| Compound | Symmetry | Method | Remark | Result |
|---|---|---|---|---|
| orthorhombic S1 Se1 Sn1 Sr1 | Pmm2 | r2SCAN + SOC | The undoped crystal's own electrons and holes change the coefficient by 10 μV/K or more up to 10¹⁸ per cm³ at 600 K and up to 10¹⁹ at 900 K, and the second set's often at heavier doping and lower temperature too. Those values hang on the gap, and on giving electrons and holes the same relaxation time. r2SCAN usually makes a gap too narrow. HSE06 gives these bands a gap of 0.47 eV | undoped conductivity over relaxation time (c, 300 K) 0.0021 ×10¹⁸ per Ω m s; undoped conductivity over relaxation time (c, 600 K) 0.12 ×10¹⁸ per Ω m s; undoped conductivity over relaxation time (c, 900 K) 0.61 ×10¹⁸ per Ω m s |
| orthorhombic barium disilicide | - | r2SCAN + SOC | The undoped crystal's own electrons and holes change the coefficient by 10 μV/K or more up to 10¹⁸ per cm³ at 900 K, and the second set's often at heavier doping and lower temperature too. Those values hang on the gap, and on giving electrons and holes the same relaxation time. r2SCAN usually makes a gap too narrow. HSE06 gives these bands a gap of 1.28 eV | undoped conductivity over relaxation time (600 K) 0.00033 ×10¹⁸ per Ω m s; undoped conductivity over relaxation time (900 K) 0.017 ×10¹⁸ per Ω m s |